Calculated properties

compound  functional  remark  result
surface reaction cyclo[C(CHC)CHCHCHCH](ads) → cyclo[C(CHC)CCHCHCH](ads) + H(ads) on Ru(0001)  harmonic transition-state theory on RPBE//rev-vdW-DF2  -  log10 of the forward rate constant in s⁻¹ (200 °C) 0.8; log10 of the forward rate constant in s⁻¹ (300 °C) 3.0; log10 of the forward rate constant in s⁻¹ (400 °C) 4.5; log10 of the backward rate constant in s⁻¹ (300 °C, per site at unit coverages) 7.6
the reaction BF3* → BF2* + F* on Mo(111)  harmonic transition-state theory on RPBE//rev-vdW-DF2  -  log10 of the forward rate constant in s⁻¹ (200 °C) 10.7; log10 of the forward rate constant in s⁻¹ (300 °C) 11.2; log10 of the forward rate constant in s⁻¹ (400 °C) 11.5; log10 of the backward rate constant in s⁻¹ (300 °C, per site at unit coverages) 9.9; log10 of the reaction probability per collision from the gas (300 °C) -0.8
splitting of surface-bound CNH2 into surface-bound CNH and one hydrogen adatom on the (001) face of beta-Mo2N terminated by molybdenum and nitrogen  harmonic transition-state theory on r2SCAN+rVV10//rev-vdW-DF2  the same calculation in rev-vdW-DF2 missed its lab check on barriers  log10 of the forward rate constant in s⁻¹ (200 °C) 0.7; log10 of the forward rate constant in s⁻¹ (300 °C) 3.0; log10 of the forward rate constant in s⁻¹ (400 °C) 4.5
bond scission of adsorbed CH2CHCHC that gives CHCHCHC* and H* on iridium (111)  harmonic transition-state theory on rev-vdW-DF2  this method missed its lab check on barriers  log10 of the forward rate constant in s⁻¹ (200 °C) 9.0; log10 of the forward rate constant in s⁻¹ (300 °C) 9.6; log10 of the forward rate constant in s⁻¹ (400 °C) 10.1; log10 of the backward rate constant in s⁻¹ (300 °C, per site at unit coverages) 8.2
elementary step C2H6* → 2CH3* on CoSi2(110) (Co/Si-terminated)  harmonic transition-state theory on RPBE//rev-vdW-DF2  the reactant is unbound in this method, so this means little  log10 of the forward rate constant in s⁻¹ (200 °C) -17.6; log10 of the forward rate constant in s⁻¹ (300 °C) -12.6; log10 of the forward rate constant in s⁻¹ (400 °C) -9.0
SiCl2F_ads → SiClF_ads + Cl_ads on silicon-terminated NbSi2(10-12)  harmonic transition-state theory on r2SCAN+rVV10//rev-vdW-DF2  the same calculation in rev-vdW-DF2 missed its lab check on barriers  log10 of the forward rate constant in s⁻¹ (200 °C) 10.9; log10 of the forward rate constant in s⁻¹ (300 °C) 11.2; log10 of the forward rate constant in s⁻¹ (400 °C) 11.4; log10 of the backward rate constant in s⁻¹ (300 °C, per site at unit coverages) 7.4
reaction Al(EtCp)I2* → AlI2* + (EtCp)* on Al/Co-terminated CoAl(110)  harmonic transition-state theory on r2SCAN+rVV10//rev-vdW-DF2  the same calculation in rev-vdW-DF2 missed its lab check on barriers; a bond is so stretched that an adsorbate may be little more than its pieces; the energy of spin polarization is rev-vdW-DF2's; the program warned about an electronic state; the barrier may be far too high, as the path may not begin at the reactant's lowest pose; the slab's lower magnetic state isn't used  log10 of the forward rate constant in s⁻¹ (200 °C) -4.0; log10 of the forward rate constant in s⁻¹ (300 °C) -0.9; log10 of the forward rate constant in s⁻¹ (400 °C) 1.4; log10 of the backward rate constant in s⁻¹ (300 °C, per site at unit coverages) 0.9
PF_ads → F_ads + P_ads on the (211) surface of rhodium  harmonic transition-state theory on rev-vdW-DF2  this method missed its lab check on barriers  log10 of the forward rate constant in s⁻¹ (200 °C) 3.5; log10 of the forward rate constant in s⁻¹ (300 °C) 5.1; log10 of the forward rate constant in s⁻¹ (400 °C) 6.3; log10 of the backward rate constant in s⁻¹ (300 °C, per site at unit coverages) 4.7
surface dissociation step CH3C(CH3)NCCH* + * → CH3C(CH2)NCCH* + H* on Co/Si-terminated CoSi(100)  harmonic transition-state theory on RPBE//rev-vdW-DF2  -  log10 of the forward rate constant in s⁻¹ (200 °C) 4.0; log10 of the forward rate constant in s⁻¹ (300 °C) 5.4; log10 of the forward rate constant in s⁻¹ (400 °C) 6.4; log10 of the backward rate constant in s⁻¹ (300 °C, per site at unit coverages) 6.3; log10 of the reaction probability per collision from the gas (300 °C) -2.9
dissociation of adsorbed Al(N(CH3)2)2F into adsorbed Al(N(CH3)2)F and N(CH3)2 on Al/Rh-terminated RhAl(110)  harmonic transition-state theory on optB88-vdW//rev-vdW-DF2  the same calculation in rev-vdW-DF2 missed its lab check on barriers  log10 of the forward rate constant in s⁻¹ (200 °C) 5.9; log10 of the forward rate constant in s⁻¹ (300 °C) 7.2; log10 of the forward rate constant in s⁻¹ (400 °C) 8.2; log10 of the backward rate constant in s⁻¹ (300 °C, per site at unit coverages) 9.3; log10 of the reaction probability per collision from the gas (300 °C) 0.0
the reaction CHCCH* → CHC* + CH* on Si-terminated hexagonal MoSi2(10-11)  harmonic transition-state theory on rev-vdW-DF2  this method missed its lab check on barriers  log10 of the forward rate constant in s⁻¹ (200 °C) -6.5; log10 of the forward rate constant in s⁻¹ (300 °C) -3.0; log10 of the forward rate constant in s⁻¹ (400 °C) -0.6; log10 of the backward rate constant in s⁻¹ (300 °C, per site at unit coverages) -0.9
surface reaction HCOOH* + I* ⟶ HCOO* + HI* on the Cu(111) slab  harmonic transition-state theory on RPBE//rev-vdW-DF2  -  log10 of the forward rate constant in s⁻¹ (200 °C, per site at unit coverages) 1.1; log10 of the forward rate constant in s⁻¹ (300 °C, per site at unit coverages) 3.0; log10 of the forward rate constant in s⁻¹ (400 °C, per site at unit coverages) 4.4; log10 of the backward rate constant in s⁻¹ (300 °C, per site at unit coverages) 12.7
elementary step cyclo[CH(SiCl2)CHCHCHCH]* → cyclo[CH(SiCl)CHCHCHCH]* + Cl* on the Ni/Si-terminated NiSi(111) surface  harmonic transition-state theory on RPBE//rev-vdW-DF2  -  log10 of the forward rate constant in s⁻¹ (200 °C) 13.0; log10 of the forward rate constant in s⁻¹ (300 °C) 13.1; log10 of the forward rate constant in s⁻¹ (400 °C) 13.1; log10 of the backward rate constant in s⁻¹ (300 °C, per site at unit coverages) 9.7
surface reaction SiH3* → SiH2* + H* on the Si-terminated PtSi(011) surface (axes b < a < c)  harmonic transition-state theory on r2SCAN+rVV10//rev-vdW-DF2  the same calculation in rev-vdW-DF2 missed its lab check on barriers; the saddle has no imaginary mode on a rigid slab  log10 of the forward rate constant in s⁻¹ (200 °C) 4.1; log10 of the forward rate constant in s⁻¹ (300 °C) 5.4; log10 of the forward rate constant in s⁻¹ (400 °C) 6.3; log10 of the backward rate constant in s⁻¹ (300 °C, per site at unit coverages) 2.7